Computed values

HSE run on layered perovskite Sr2VO4, (100) surface, 9.4 Å thick finished: density of states within about 0.2 eV of the Fermi level = 0.040 states/eV per atom, spin polarisation near the Fermi level = 100 %, largest spin moment on one atom = 1.022 μB
PET-OMat-S (machine-learned potential) run on MgMnBi2S4Cl2 (space group C2/m), H_i^0, 30-atom supercell, referenced to the pure elements (remark: not the ground state) finished: defect formation energy = 1.15 eV
r²SCAN run on ordered In0.25Ga0.75Te0.75S0.25 (space group P3m1), In_S^0, 32-atom supercell, referenced to the pure elements (remark: doubtful: it includes the strain energy of another functional's geometry) finished: defect formation energy = 3.10 eV
GGA-PBEsol run on Pb5Sn2S7 (space group P-1), (001) surface, 9.2 Å film finished: mean distance to the nearest neighbour = 2.689 Å, distance between the film's outermost nuclei = 7.543 Å, shortest distance between two atoms = 2.622 Å
GGA-PBEsol run on VIr2 (space group I41/amd), (101) surface, 7.4 Å thick finished: work function = 4.73 eV
MACE-MPA-0 (machine-learned potential) run on Ba4As2O (space group I4mm), (100) surface, 12.6 Å thick finished: surface energy = 0.41 J/m²
r²SCAN run on BaAu3Ge (space group I4mm) finished: energy of formation = -0.56 eV per atom
GGA-PBEsol run on Zr2VCoCu2 (space group C2/m) finished: energy of formation = -0.14 eV per atom